Calculated properties

thermal ALD of W on W(110) from W((CH3)3CN)2(N(CH3)2)2, then Si2H6, doses: 10 Pa for 2 s then 100 Pa for 10 s, with 5 s purges by a mean-field microkinetic model on optB88-vdW//rev-vdW-DF2 (worse than guessing on published processes) (remark: this model missed its lab check; the model has no sink for the precursor's carbon, so any that stays limits growth; no growth of W, with solid Si3N4 favoured; that may be false, as this functional puts deposition too far uphill) => net growth per cycle (GPC) of W at 100 °C 0.00 atoms/nm², net growth per cycle (GPC) of W at 300 °C 0.00 atoms/nm², net growth per cycle (GPC) of W at 400 °C 0.00 atoms/nm²